Crystal  Symmetry  System  Functional  Remark  Result  experiment
Hg5SSeTe3  R3m  +2% uniaxial strain along [0001], other dimensions held  DFT-r2SCAN  without LO-TO splitting  highest optical phonon frequency at Γ 233 cm⁻¹  -
tetragonal Al3Cu3NbTa  P4mm  -  DFT-r2SCAN  -  average volume per atom 14.6 Å³/atom  -
orthorhombic GaLiSrZn2  Imm2  -  DFT-HSE06  without LO-TO splitting  highest optical phonon frequency at Γ 354 cm⁻¹  -
SnGeO4  I-4m2  at 5 GPa  DFT-r2SCAN  -  theoretical Eg 2.25 eV  -
ZrPdAl  P63/mmc  -  DFT-PBEsol  -  lowest zone-center optical phonon frequency (negative if imaginary) 78.22 cm⁻¹  -
Ag2In  C2/c  -  MS0  -  theoretical Eg 0.00 eV  -
orthorhombic Ge3Li3Lu2Pt3Sc  Imm2  -  PET-OMAD-S (machine-learned potential)  without LO-TO splitting  highest optical phonon frequency at Γ 380 cm⁻¹  -
CdZn2Te3  C2221  -  DFT (LDA)  -  harmonic mean of the directional hole effective masses 0.187 m_0  -
monoclinic BiLaNa2S3Te  Pm  uniaxial ε_[001] = +1%, ε⊥ = 0  r²SCAN+rVV10+SOC  -  elastic strain energy 0.611 meV atom⁻¹; stress along the uniaxial loading direction (positive for tension) 0.731 GPa  -
α-ThSi2-type Ge2La  I4_1/amd  -  DFT-r2SCAN  -  average volume per atom 24.1 Å³/atom  -
tetragonal CeIN  P4/nmm  -  LDA+U  -  theoretical minimum direct band gap 1.138 eV  -
orthorhombic Ge2Pd3Pt3Si  Amm2  -  DFT-PBEsol  -  bulk modulus K 206 GPa  -
trigonal ordered SnS0.25Se1.75  P3m1  -  BEEF-vdW  -  average volume per atom 29.2 Å³/atom  -
trigonal Cl6CsPbTl  P312  -  DFT-PBEsol  -  E_form -1.21 eV atom⁻¹  -
rhombohedral CIrV2  R3m  -  DFT-PBEsol  -  ΘD (elastic) 556.1 K  -
orthorhombic Cr2Mn  Cmcm  (010) biaxial strain, ε∥ = +1.6%, ε⊥ = 0  DFT-r2SCAN  without LO-TO splitting  highest optical phonon frequency at Γ 316 cm⁻¹  -
hexagonal FeSi  P6/mmm  -  DFT-r2SCAN  -  magnetic moment 0.69 Bohr magnetons per atom  FeSi (phase not stated): saturation moment per atom 0.1 μB (5 K, disordered alloy, per Fe atom, magnetisation measurements)
orthorhombic BaCa2Zn2  Cmmm  -  SOGGA  -  mean density of states in a window of roughly ±0.2 eV centred on EF 0.963 states/eV per atom  -
HfC2  P6/mmm  -  DFT-r2SCAN  -  E_form 0.77 eV atom⁻¹  -
tetragonal Ir3Ti5  P4/mmm  -  WC  -  mean density of states in a window of roughly ±0.2 eV centred on EF 0.673 states/eV per atom  -
cubic F6MgZr  -  -  SOGGA  -  lowest zone-center optical phonon frequency (negative if imaginary) 25.26 cm⁻¹; average ε∞ 2.027; n∞ (orientational average) 1.424; optical birefringence (extraordinary minus ordinary) 0.000  -
Zn5S4Te  I-4m2  -  DFT-r2SCAN  -  lowest zone-center optical phonon frequency (negative if imaginary) 52.11 cm⁻¹; average ε∞ 5.978; n∞ (orientational average) 2.445  -
trigonal Se6Sn2Ti  P-31m  -  HSE06+D3(BJ)  -  lowest zone-center optical phonon frequency (negative if imaginary) -37.68 cm⁻¹  -
CrVO4-type AlO4P  -  -  DFT-r2SCAN  -  ΘD (elastic) 847.6 K  AlO4P (α-quartz type, P3121): Debye temperature 492.5 K (298 K, from elastic constants, ultrasonic pulse)